Simulation summary

formula; space group; system; theory; remark; directionally averaged hole effective mass (harmonic mean) [m₀]; measured
CsCu2Br3; Cmcm, No. 63; -0.5% uniaxial strain along [010]; PBE+D3(BJ); -; 1.913; -
GeBi2Sb2Te7; P3m1, No. 156; -; LDA; doubtful: the gap is so narrow that the bands may be inverted; 0.059; -
8H-zinc sulphide; -; -; GGA-PBE; -; 0.401; ZnS (phase not stated): hole mass 0.58 m_e
GaAlN2; P3m1, No. 156; +2% uniaxial strain along [1-100]; PBEsol+D3; -; 0.597; -
PbZnF4; Cmc2_1, No. 36; -; AM05; doubtful; 4.929; -
TlAu3O2; P-3m1, No. 164; -; GGA-PBEsol; doubtful: the gap is so narrow that the bands may be inverted; 0.582; -
Mg3CdS4; P-43m; -4.5% biaxial strain in the (111) plane; LDA; -; 0.562; -
SnMgGe2N4; Cm; -; GGA-PBEsol; -; 0.801; -